First-principles data

1. ZnIn2Te4 (space group I-4), carriers: both: HSE06 with spin-orbit coupling where it matters electron effective mass 0.15 m_e
2. BaPr4Cu4 (space group Immm): r2SCAN+rVV10 (remark: 4f moments left out; the magnetic order is undecided) largest atomic moment 0.07 μB, magnetisation 0.03 T, size of the spin polarisation at Fermi level 7 %
3. Zr5Al3C7 (space group P3m1), spin-orbit: if heavy: phonons alone in r2SCAN, at 300 K phonon-limited resistivity at 300 K 30.26 μΩ cm, mean free path of electrons at 300 K in r2SCAN, with any correction for spin-orbit coupling 15.7 nm
4. Mg2HgCd (space group Fm-3m): r2SCAN formation energy -0.2 eV/atom
5. CsPrMgS3 (space group Cmcm): HSE06 (remark: 4f levels left out) calculated band gap 3.6 eV
6. TlCuZn2As2S6 (space group I-42m): r2SCAN formation energy -0.5 eV/atom
7. Ru6Ag7Ge2Si3 (space group P4/mmm), spin-orbit: if heavy: phonons alone in r2SCAN, at 300 K phonon-limited resistivity at 300 K in r2SCAN, with any correction for spin-orbit coupling 10.98 μΩ cm, mean free path of electrons at 300 K in r2SCAN, with any correction for spin-orbit coupling 15.4 nm
8. CaMg2Bi2 (10-12) (space group P-3m1): r2SCAN surface energy 0.6 J/m2
9. lithium thiophosphate (0 1 0) (space group Pna21): r2SCAN (remark: perhaps lowered by a distortion) surface energy 0.3 J/m2
10. Rb3K3BaHfNb6O21 (space group R3): r2SCAN least principal strain coefficient in a field along the polar axis 6.5 pC/N, largest coupling of a shear thickness vibration 86.6 %, largest transverse coefficient e31,f of a clamped film 14.21 C/m², largest harvesting figure e31,f²/ε 122.6 GPa
11. NaLiC12 (space group P6/mmm), spin-orbit: if heavy: r2SCAN logarithmic mean energy of the phonons that couple 104.2 meV, London penetration depth without defects in r2SCAN, with any correction for spin-orbit coupling 42 nm, coherence length without defects in r2SCAN, with any correction for spin-orbit coupling 1010 nm, spread of the superconducting gap over the Fermi surface in r2SCAN, with any correction for spin-orbit coupling 16 %, product of λ and the phonons' mean square energy in r2SCAN, with any correction for spin-orbit coupling 7164 meV²
12. LuHf2Be2Ge2 (space group Immm), spin-orbit: if heavy: Ziman's formula (on r2SCAN's electron-phonon coupling, with PBEsol's spin-orbit correction) rise of the phonon-limited resistivity with temperature at 300 K in r2SCAN, with any correction for spin-orbit coupling 0.402 % per K
13. Ta2VMn3 (space group P-3m1): r2SCAN shear modulus 126 GPa, Young's modulus 323 GPa
14. KBiTa4O4F16 (space group Pnn2): r2SCANh volume 17 Å³/atom
15. NbTe3I (space group C2/c), temperature: 600, bands: hse06, doping: 19: Boltzmann transport at a constant relaxation time (r2SCAN's bands fitted to HSE06's, with spin-orbit coupling) Seebeck coefficient with 10¹⁹ holes per cm³ at 600 K from the bands alone 406 μV/K, conductivity mass with 10¹⁹ holes per cm³ at 600 K 0.50 mₑ, complexity factor with 10¹⁹ holes per cm³ at 600 K 3.6, peak power factor with holes at 600 K for 10 fs 24.6 μW/(cm K²), peak power factor with holes at 600 K for 10 fs along the best axis 65.1 μW/(cm K²), ratio of the best axis's peak power factor with holes at 600 K to the worst axis's at that doping 81.3
16. chalcopyrite zinc tin phosphide (space group I-42d): G0W0@r2SCAN (with r2SCAN's spin-orbit coupling added) calculated least direct gap by G0W0 with spin-orbit coupling 1.64 eV, calculated excess of the least direct gap over the band gap by G0W0 with spin-orbit coupling 0.00 eV
17. GaZr7N8 (space group Fm-3m): r2SCAN density 7.21 g/cm³, energy above competing phases 162 meV/atom, cohesive energy 6.69 eV/atom, states at Fermi level 0.33 per eV per atom
18. Ta2Nb4PtAl (1 2 1) (space group Pmmm): r2SCAN work function 4.0 eV
19. SnICl (space group Pnma), carriers: electrons: HSE06 with spin-orbit coupling where it matters, at 300 K density-of-states mass of the electrons in HSE06 1.42 mₑ
20. TaVO4 (space group I41md): r2SCAN+U largest atomic moment 1.54 μB, magnetisation 0.35 T, lead of parallel spins over the best other order 6 meV per magnetic atom
21. Lu5Zr3Co16 (space group P3m1): r2SCAN magnetic moment 0.8 μB/atom
22. BeSiF6 (space group R-3), temperature: 300: Boltzmann equation in r2SCAN mean lattice thermal conductivity in r2SCAN at 300 K 4.9 W/(m K), lattice thermal conductivity in its worst direction at 300 K by the Boltzmann equation in r2SCAN 4.39 W/(m K), ratio of the best direction's lattice thermal conductivity to the worst's at 300 K by the Boltzmann equation in r2SCAN 1.32, mean width of the phonons, as a share of their frequency, at 300 K by the Boltzmann equation in r2SCAN 6.17 %, share of the lattice thermal conductivity that is tunnelling between modes at 300 K by the Boltzmann equation in r2SCAN 16.88 %
23. MgSb2 (space group I4122), temperature: 300, mass of: Mg, mass: 112.4: Boltzmann equation in r2SCAN+rVV10, with Mg's mass set to 112.4 mean lattice thermal conductivity at 300 K by the Boltzmann equation in r2SCAN, with one element's mass changed 2.12 W/(m K), lattice thermal conductivity in its best direction at 300 K by the Boltzmann equation in r2SCAN, with one element's mass changed 2.74 W/(m K), lattice thermal conductivity in its worst direction at 300 K by the Boltzmann equation in r2SCAN, with one element's mass changed 1.82 W/(m K), ratio of the best direction's lattice thermal conductivity to the worst's at 300 K by the Boltzmann equation in r2SCAN, with one element's mass changed 1.51, mean lattice thermal conductivity with one isotope of each element at 300 K by the Boltzmann equation in r2SCAN, with one element's mass changed 2.14 W/(m K), mean width of the phonons, as a share of their frequency, at 300 K by the Boltzmann equation in r2SCAN, with one element's mass changed 1.60 %
24. YTh3C2As2 (space group R-3m): isotropic Eliashberg theory in r2SCAN superconducting temperature by isotropic Eliashberg theory in r2SCAN 0.6 K